crystal & space group & system & functional & result \\
\hline
Sc$_4$Mo$_4$B$_3$C$_3$ & P$\bar{1}$ & - & hybrid DFT (HSE06) & density of states within about 0.4 eV of the Fermi energy 0.356 states/eV per atom; ΔE$_{mix}$ vs. C2/m Sc$_2$Mo$_2$C$_3$ and C2/m Sc$_2$Mo$_2$B$_3$ 13.53 meV/atom \\
BaRhAl$_6$ & P4/mmm & neutral Rh vacancy (V$_{\mathrm{Rh}}$), 32-site supercell & LDA (VWN) & density of states within about 0.4 eV of the Fermi energy 0.376 states/eV per atom \\